Calculated properties

[r²SCAN+rVV10] GeSb₂Te₄ (#160), two-dimensional crystal, 1 layer: average nearest-neighbor distance = 2.963 Å, out-of-plane distance between the outermost atoms = 11.09 Å, cell parameter a = 4.219 Å
[r2SCAN] SnBiSe₃ (#11), (010) face, 6.0 Å film: average nearest-neighbor distance = 2.666 Å, vertical distance between the film's topmost and bottommost nuclei = 4.560 Å, smallest interatomic separation = 2.637 Å
[r²SCAN+D3(BJ)] TiSn₂TaS₈ (#10), two-dimensional crystal, 1 layer: average nearest-neighbor distance = 2.474 Å, out-of-plane distance between the outermost atoms = 2.916 Å, cell parameter a = 3.524 Å, b-axis length = 12.69 Å
[r2SCAN] YPdGa₂ (#63), (010) face, 15.0 Å film: average nearest-neighbor distance = 2.680 Å, vertical distance between the film's topmost and bottommost nuclei = 13.16 Å, smallest interatomic separation = 2.556 Å
[r2SCAN] Mg₅TiIr₆ (#71), (001) face, 6.5 Å film: average nearest-neighbor distance = 2.595 Å, vertical distance between the film's topmost and bottommost nuclei = 4.798 Å, smallest interatomic separation = 2.503 Å
[r2SCAN] RuIn₃ (#62), (100) face, 10.9 Å film: average nearest-neighbor distance = 2.684 Å, vertical distance between the film's topmost and bottommost nuclei = 9.875 Å, smallest interatomic separation = 2.622 Å
[r2SCAN] Ta₂V₂C₃ (#12), (001) face, 14.9 Å film: average nearest-neighbor distance = 2.035 Å, vertical distance between the film's topmost and bottommost nuclei = 13.26 Å, smallest interatomic separation = 1.907 Å
[HSE06] YAlN₂ (#33), (010) face, 10.5 Å film: average nearest-neighbor distance = 1.940 Å, vertical distance between the film's topmost and bottommost nuclei = 8.985 Å, smallest interatomic separation = 1.799 Å